Calculated properties

Crystal; Symmetry; Case; Theory; Remark; Result
Pd interstitial in hydrogenated amorphous silicon carbonitride (a-SiCN:H, 39 at.% H); -; charge +1, Fermi level at mid-gap, mean over cells' lowest sites; r²SCAN+rVV10 on r²SCAN geometries; "not checked against measurements; the glass is a bond-switching model"; "solution energy referenced to bulk Pd 2.56 eV; dissolution energy with respect to a free Pd atom -1.88 eV"
interstitial O near the HfSiO4/Si(001) interface; -; 0.5 Å into the Si from interface 2, the lower (001) face of Si against HfSiO4, bonded to 3 Si at charge +2, bonded to 2 Si at charge -2; TASK; "one site in one model; one charge is only metastable; not converged with the cell's size; its depth differs with its charge; the same calculation in HSE06 missed its lab check"; "(+2/+1) charge transition level above the Si VBM -0.01 eV; (+2/0) charge transition level above the Si VBM -1.60 eV; (+1/0) charge transition level above the Si VBM -3.20 eV"
polar orthorhombic (Pca21) Hf0.5Zr0.5O2 with Al on 6.25% of the cation sites and W on 3.12% of the cation sites; -; stress-free, one quasi-random Zr15Hf14Al2WO64 cell, uniform polarization reversal through the tetragonal structure; LDA; "the same calculation in r2SCAN+rVV10 missed its lab check; the tetragonal structure is distorted; real films switch at far lower fields"; "forward-switching intrinsic Ec, from the steepest gradient of the energy–polarization path 8.6 MV/cm; intrinsic coercive field for backward switching, from the steepest slope of the energy path 10.4 MV/cm"
outward diffusion of S at the Si-terminated NbSi2(10-12) surface; -; 1.0 S atoms/nm², from its most stable site up to 2.15 Å deep to that on the surface; RPBE + harmonic transition-state theory on rescaled rev-vdW-DF2 geometries and vibrations; "not checked against measurements; a host atom moved far off its site; metastable, as a structure with a displaced host atom lies over 1 eV lower; a lower route may have been missed; rough, as the saddle is mainly a motion of other atoms; the saddle leads to a state with a displaced host atom"; "log₁₀(k/s⁻¹) at 200 °C 10.6; log₁₀(k/s⁻¹) at 300 °C 11.0; log₁₀(k/s⁻¹) at 400 °C 11.3"
interstitial N in a TiN(001)/a-ZrO2/TiN(001) stack with an excess of 5.2 O per nm²; -; 0.9 Å from the electrode's outer plane at interface 1, 8.6×10¹³ per cm²; GGA-PBEsol; one site in one model; "electron transfer to the electrode from the defect (QTAIM/Bader), number of electrons -0.89; atoms-in-molecules (AIM) net charge on the nitrogen atom -0.96 e"
hydroxylated monoclinic HfO2 (-111) carrying terminal OH at 2.3 nm⁻² and bridging OH at 2.3 nm⁻²; -; ordered monolayer of the aminosilane C14H16F17NSi (O-H* + R-SiMe2(NMe2) → O-SiMe2R* + HNMe2, R = 1H,1H,2H,2H-perfluorodecyl), 2.29 molecules per nm², 1 per cell; optB88-vdW on rev-vdW-DF2 geometries; not checked against measurements; reaction energy per molecule relative to the uncoated surface and gas-phase molecules (negative = favorable) -2.09 eV
breakdown of (CH3)2NNH2* into N(CH3)2* and NH2* on an Rh(111) surface carrying a preadsorbed Cl layer of 6.0 atoms per nm²; -; 1.01 nm² cell; RPBE//rev-vdW-DF2; "the layer rearranges into a higher form than its reference, and a lower one may exist; any barrier to entering the layer is left out"; energy of the activated complex relative to the reactant in the gas phase 0.79 eV
amorphous oxide with a metal composition of In:Ga:Zn = 3:2:1; -; "hydroxyl's O at interstitial H (charge -1; with two electrons trapped on metals)"; r²SCAN ΔSCF; "a learned potential made the glass; without the cell's charged background, about 0.2 eV higher per unit of positive charge; most sites may ionize in a larger cell; some sites aren't minima in HSE06; some sites include a lasting rearrangement of the glass; most sites are probably less stable than at charge +1"; "O 1s XPS binding energy shift from the oxygen average of the defect-free film, mean of the 6 sites coordinated to 1 In and 1 Ga 1.42 eV; mean O 1s binding energy of the 3 sites bound to 1 In, 1 Ga and 1 Zn minus that of all O atoms in the defect-free film 0.71 eV"
nickel; No. 225; isolated [111] wire in vacuum, 0.47 nm in diameter,, 10 atoms per repeat, 300 K, current along the wire; RPBE on rescaled PBEsol geometries; "not checked against measurements; a lower magnetic state may have been missed; very sensitive to the Fermi level"; "ballistic quantum conductance at ΔEF = -0.2 eV 2.37 G₀; ballistic quantum conductance at ΔEF = -0.1 eV 2.49 G₀; ballistic quantum conductance at ΔEF = +0.1 eV 3.91 G₀; ballistic quantum conductance at ΔEF = +0.2 eV 3.69 G₀"
pentatitanium trisilicide; No. 193; Zr diffusion via vacancies, on Ti's site, paired with a vacancy of Ti; RPBE on r²SCAN geometries; "not checked against measurements; a structure wasn't relaxed in its final electronic state; activation energies built on it missed their lab check"; "activation energy for migration in the [001] direction 2.75 eV; upper limit on the migration energy for diffusion in all three dimensions 3.48 eV; maximum saddle-point energy of the dopant-moving jumps, with the lowest dopant–vacancy pair as zero 2.58 eV"
Ga-Zn-O in the amorphous phase (Ga:Zn at. ratio 1:5); -; "O atom (of a hydroxyl; neighbours Zn at 2.00 Å (which has 3 O), Zn at 2.10 Å (4 O), Zn at 2.20 Å (5 O); H at 0.990 Å; 0.99 Å from the defect) at interstitial H (charge -1; as a hydroxyl; nearest metals Zn at 2.3 Å, Zn at 2.4 Å, Zn at 2.6 Å, Ga at 2.6 Å and Zn at 2.6 Å)"; LAK on r²SCAN geometries; "such values missed their lab check; a learned potential made the glass; metals trap two of the electrons, and in HSE06 such forms are almost never as stable as charge +1; includes a lasting rearrangement of the glass"; "nuclear quadrupole coupling constant C_Q of ¹⁷O -4.29 MHz; ηQ 0.64"
In-Zn-O in the amorphous phase (In:Zn at. ratio 1:5); -; "H atom (neighbours Zn at 1.64 Å (which has 3 O), Zn at 1.81 Å (3 O); nearest O at 2.67 and 2.72 Å) at an O vacancy holding one H (charge -1; as H on metal; the missing O was bonded to 2 In and 2 Zn; nearest metals Zn at 1.8 Å, Zn at 2.0 Å, In at 2.3 Å, In at 2.7 Å and Zn at 3.4 Å)"; LAK on r²SCAN geometries; "such values missed their lab check, which had only other elements; a learned potential made the glass; it may ionize in a larger cell; metals trap two of the electrons, and in HSE06 such forms are almost never as stable as charge +1"; "nuclear quadrupole coupling constant C_Q of ²H 0.062 MHz; ηQ 0.30"
N_O point defect close to the interface of amorphous Al2O3 on amorphous InGaZnO4; -; 0.4 Å into the amorphous Al2O3 from interface 2, at a site bonded to 2 Al + 2 In, Fermi level at the VBM of amorphous InGaZnO4, against N2 molecules and O2 molecules; HSE; "one site in one model; not checked against measurements"; "formation energy of the 0 charge state 5.23 eV; formation energy of the -1 charge state 6.95 eV"
aqueous HF2⁻ attack on the Si-H bond in SiH2(CH3)-H as a cluster model of hydrogen-rich SiC or SiCO; -; 3 further explicit waters, etchant at 1 mol/L, associative path; ωB97M-V/C-PCM//B3LYP-D4; "this method missed its lab check; in ωB97M-V/SMD it lies below a neighboring minimum, so is no barrier from that side"; ΔG_TS2 (Si-H breaking + H transfer, T = 25 °C, relative to the free reactants) 78.5 kJ/mol
isolated Pd atom on defective free-standing ML GaS (one V_S, upper face); -; -; RPBE on r²SCAN+rVV10 geometries; not checked against measurements; penetration barrier through the sheet from the most stable site 3.04 eV
TiN(111)/Hf0.5Zr0.5O2/TiN(111) heterostructure with an orthorhombic Hf0.5Zr0.5O2 layer; -; "O atom (bonded to 2 Hf at 2.03 to 2.05 Å and 1 Zr at 2.23 Å; 2.8 Å from the defect's centre; 4.2 Å into the orthorhombic Hf0.5Zr0.5O2 from the electrode's outer plane that the polarization points towards) at Al on Zr's site (2.8 Å into the orthorhombic Hf0.5Zr0.5O2 from the electrode's outer plane that the polarization points towards) in a stack"; r²SCAN ΔSCF; "atoms' shifts narrowly missed their lab check; one small model of the interface; the stack's own moments are left out; the shift's zero is unsure by a few tenths of an eV"; O 1s CLS referenced to the mean line 3 to 5.5 Å from the electrode in the orthorhombic Hf0.5Zr0.5O2 without the defect -0.39 eV
polar orthorhombic (Pca21) HfO2 with Y on 12.5% of the cation sites and compensating vacancies on 3.12% of the O sites; -; clamped to the polar phase's (111) plane at 0% biaxial strain, in its own lowest orientation, one quasi-random Hf28Y4O62 cell; r²SCAN+rVV10; -; "mean Bader charge on Y atoms 2.25 e; mean Bader charge on Hf atoms 2.72 e; mean Bader charge on O atoms -1.38 e"
CH2OH adsorbed on Ir(211) precovered with 9.1 CO per nm²; -; 1.09 nm² cell; rev-vdW-DF2; "this method missed its lab check on clean surfaces; the layer rearranges into a higher form than its reference, and a lower one may exist"; formation energy w.r.t. CH4(g) + H2O(g) + H2(g) 1.29 eV
3C-carborundum; No. 216; W_Si, 3C polytype, charge +1, spin 1/2, about D2d symmetry, nucleus: Si with 4 C at 1.88 to 1.89 Å, 4.36 Å from the atom with the most spin, mean of 4 alike; r²SCAN on HSE06 geometries; -; integrated spin magnetization in the atom's Voronoi volume 0.000 electrons
tantalum(III) nitride; No. 189; Co_i; RPBE on r²SCAN geometries; "not checked against measurements; may not be converged with the cell's size"; solution energy of Co relative to bulk Co 5.39 eV
second intermediate in the aqueous cleavage of the Si-O bond of Si(OH)3-OSi(CH3)3 (a cluster model of a silylated oxide or low-k film) by HF with H3O⁺; -; "3 further explicit waters, etchant at 1 mol/L, its parts already together, associative path; at this point: adduct"; ωB97M-V/SMD//B3LYP-D4; -; "WBI of the Si–O bond to the leaving group 0.44; charge of the central Si in Knizia's intrinsic atomic orbital scheme 1.94 e; IAO partial charge of the leaving oxygen atom -0.83 e; WBI of the newly formed Si–F bond 0.52"
Al3As4In; No. 215; Ti_i, an ordered alloy; r²SCAN; -; "Q_Bader(Ti), q = +4 1.49 e; Q_Bader(Ti), q = +3 1.38 e; Q_Bader(Ti), q = +2 1.18 e; Q_Bader(Ti), q = +1 0.96 e"
Ta-O bond-breaking step in wet etching of Ta2O5 (modeled by the TaO(OH)2-OTaO(OH)2 cluster) by liquid water; -; 1 further explicit water, in pure water, hydrolysis; ωB97M-V/SMD//B3LYP-D4; "this method missed its lab check; includes the metal's uptake of water; the metal may hold too few waters; forms with a further bridge, which can be much lower, were left out"; "Gibbs free energy of the reactant complex relative to the separated reactants at 25 °C -40.3 kJ/mol; ΔG of the product complex vs. separated reactants (25 °C) 17.8 kJ/mol"
In-Zn-O in the amorphous phase (In:Zn at. ratio 5:1); -; "O atom (bonded to 3 In and 1 Zn; 2.86 Å from the defect) at interstitial H (charge -1; as H on metal; nearest metals Zn at 1.7 Å, In at 1.9 Å, In at 2.3 Å, In at 3.1 Å and In at 3.4 Å)"; r²SCAN; "such values missed their lab check; a learned potential made the glass; usually not the lowest form at this charge"; "nuclear quadrupole coupling constant C_Q of ¹⁷O 1.36 MHz; ηQ 0.33"